First-principles data

Q: What does optB88-vdW//r2SCAN+rVV10 give for the reaction [C2H3O2]* + HfCl4 → Cl* + [C2H3O2]HfCl3* at a full inhibitor layer of acetic acid (bound by AcOH + OH* → C2H3O2* + H2O; 3.9 per nm²), less one molecule per cell, on amorphous Ta2O5 with 4.7 OH per nm² (1.27 nm² cell) (remark: not checked against measurements; in the adsorbed product the ligand only bridges to the surface; one patch of a glass that a learned potential made; the slab has a lower form)?
A: The reaction energy to the adsorbed products, relative to the separated reactants is -1.94 eV.

Q: What does rev-vdW-DF2//r2SCAN+rVV10 give for the etch step *PtBr + *Br → PtBr2(g) (the Pt is an adatom, and takes Br from the terrace) on Pt(111) with 0.9 Br per nm² on its terrace (1.07 nm² cell) (remark: not checked against measurements; its electronic state is in doubt; the open-shell product is less sure)?
A: The reaction energy including product desorption is 3.34 eV and the desorption energy (E$_{des}$) of the gas-phase product is 3.55 eV.

Q: What does PBE0-D3(BJ) on r2SCAN+rVV10 geometries give for the reaction Si-O + NH3 → Si-NH2 + H-O of one molecule with one Si-O bond in amorphous Si$_{40}$O$_{40}$N$_{18}$C$_{10}$H$_{14}$ cell representing SiOCN with 11 at.% H (arithmetic mean across 3 typical bonds) (remark: the same calculation in r2SCAN+rVV10 missed its lab check on reaction energies; the glass is a bond-switching model; at some sites the attacked bond doesn't fully break)?
A: The Δ$_{r}$E relative to the infinitely separated molecule and glass, negative if exoergic is 1.57 eV.

Task: estimate the r2SCAN+rVV10//rev-vdW-DF2 result for CHCHCCHCH* → CHCHC* + C$_{2}$H$_{2}$* on Al-terminated θ-CuAl$_{2}$(001) (remark: not checked against measurements).
Answer: Δ$_{r}$E for separately adsorbed species 0.79 eV

Task: estimate the rev-vdW-DF2//r2SCAN+rVV10 result for the reaction Br* + H* → HBr(g) (recombinative desorption) at two neighbouring rebonded atoms at a step's foot (Si-Br and Si-H) on H-covered Si(001)-(2×1) with rebonded SB step edges, apart from the reacting sites (periodic surface cell, 4.73 nm²) (remark: not checked against measurements).
Answer: ΔE$_{rxn}$ (separated products) 3.18 eV, pre-desorption reaction energy (to adsorbed products) 2.79 eV and E$_{des}$ of the gaseous product 0.39 eV

Q: What does optB88-vdW//rev-vdW-DF2 give for the reaction cyclo[CH(O)CH2CH2CHCHCH]* + O* → cyclo[CH(O)CH2CHCHCHCH]* + OH* on Rh(111) (remark: not checked against measurements)?
A: The Δ$_{r}$E for separately adsorbed species is 0.17 eV.

Q: What does r2SCAN+rVV10 give for the reaction O-H* + WCl5 → O-WCl4* + HCl at a full inhibitor layer of (dimethylamino)trimethylsilane (bound by SiMe3(NMe2) + H* → SiC3H9* + C2H7N; 2.7 per nm²) on a-Al$_{2}$O$_{3}$ slab with 7.2 surface OH per nm² (simulation cell cross-section 1.11 nm²) (remark: not checked against measurements; one patch of a glass that a learned potential made; the slab has a lower form)?
A: The reaction energy to the adsorbed products, relative to the separated reactants is -0.04 eV and the E(separated products) − E(separated reactants) is -0.24 eV.

Task: estimate the r2SCAN+rVV10 result for the reaction O-H* + B2H6 → O-BH2* + BH3* + H2 (with further changes of bonds) on SiOCH model surface of methylated a-SiO$_{2}$ (2.8 Si-CH$_{3}$/nm², 1.4 OH/nm²) (simulation cell cross-section 1.45 nm²) (remark: not checked against measurements; one patch of a glass that a learned potential made; other bonds change too; the slab may have a lower form).
Answer: reaction energy to the adsorbed products, relative to the separated reactants 0.03 eV, E(separated products) − E(separated reactants) 0.36 eV and product desorption energy 0.32 eV